DFT results

r²SCAN predicts that CrNi2Ir (space group I4/mmm) has a formation enthalpy of -0.08 eV atom⁻¹. r²SCAN predicts that ScFeGa3 (space group Pm-3m) has a formation enthalpy of -0.40 eV atom⁻¹. r2SCAN+rVV10 predicts that Te2S (space group Fdd2) has a density of 4.58 g/cm3, a decomposition energy (negative if stable) of 107 meV atom⁻¹ and a cohesive energy per atom of 2.59 eV atom⁻¹. r²SCAN predicts that Na5RuO4 (space group C2/m) has a formation enthalpy of -1.42 eV atom⁻¹. r2SCAN+rVV10 predicts that MgBeB4C4 (space group Cm) has a formation enthalpy of -0.16 eV atom⁻¹. r²SCAN predicts that CsNa2Sc2TiSe6 (space group P-3m1) has a formation enthalpy of -1.68 eV atom⁻¹. r²SCAN gives Sc3MoN5 (space group C2/m) a formation enthalpy of -1.52 eV atom⁻¹. r²SCAN predicts that Ba2GaO3 (space group P21) has a density of 5.42 g/cm3 and a cohesive energy per atom of 5.07 eV atom⁻¹. r²SCAN gives KOsBeH7 (space group C2) a cell volume per atom of 9.7 Å³ per atom. r²SCAN gives NaSbO3 (space group Ima2) (nonmagnetic calculation) a formation enthalpy of -1.43 eV atom⁻¹. r²SCAN gives Ta2Zn4N (space group P63/mmc) a formation enthalpy of -0.34 eV atom⁻¹. r2SCAN+U gives Cu2Mg3O5 (space group C2) a calculated E_gap of 1.67 eV. r2SCAN+rVV10 predicts that Cu2PSe4F (space group C2/m) has a cell volume per atom of 21.4 Å³ per atom. r²SCAN predicts that TaNbN2 (space group P-6m2) has a calculated E_gap of 0.00 eV. HSE06 gives Si17As12 (space group F-43m) a magnetization M of 0.00 μ_B/atom. r2SCAN+rVV10 predicts that NiCu2GeP4 (space group P21) has a cell volume per atom of 15.7 Å³ per atom. r2SCAN+rVV10 predicts that Ni4AlPSe4 (space group P3m1) has a density of 5.68 g/cm3 and a cohesive energy per atom of 4.32 eV atom⁻¹. r²SCAN gives LiFeRhSn (space group F-43m) a formation enthalpy of -0.32 eV atom⁻¹. r²SCAN gives La2Rh3C2 (space group P1) a calculated E_gap of 0.00 eV. r²SCAN gives Zr2Mn3Fe (space group Ama2) a formation enthalpy of -0.11 eV atom⁻¹. r²SCAN gives the (21-30) surface of CoAuO2 (space group P63/mmc) (nonmagnetic calculation) a surface energy of 1.58 J/m². r²SCAN gives wurtzite-derived BeCN2 a density of 3.32 g/cm3, a decomposition energy (negative if stable) of 127 meV atom⁻¹ and a cohesive energy per atom of 5.72 eV atom⁻¹. r2SCAN+U gives Cr(BF4)F2 (space group P2/c) a density of 3.50 g/cm3 and a decomposition energy (negative if stable) of 35 meV atom⁻¹. r2SCAN+rVV10 gives Sc(AsF6)F2 (space group R-3m) a density of 3.82 g/cm3, a decomposition energy (negative if stable) of 171 meV atom⁻¹ and a cohesive energy per atom of 4.33 eV atom⁻¹. r2SCAN+rVV10 gives MoP2S2 (space group P-3m1) a calculated E_gap of 0.70 eV. HSE06 gives Al4GeO8 (space group P-4m2) a magnetization M of 0.00 μ_B/atom. vdW-DF3-opt2 predicts that Pd3Sb2S6 (space group P-3m1) has a density of 5.53 g/cm3 and a N(E_F) of 0.17 per eV per atom. HSE06 predicts that Co2O3 (space group C2/m) has a calculated E_gap of 2.72 eV. Measurements on Co2O3 (phase not stated) find a band gap of 1.8 eV (approximate value). r2SCAN+rVV10 gives BaCrAs (space group P4/nmm) a bulk modulus B_0 of 43 GPa. r²SCAN gives the (100) surface of Sc4MgMn (space group F-43m) a surface energy of 1.15 J/m². r²SCAN predicts that Ba2SrGe2 (space group Pnma) has a magnetization M of 0.00 μ_B/atom. r²SCAN predicts that Cr6Ru (space group P21/m) has a formation enthalpy of 0.03 eV atom⁻¹.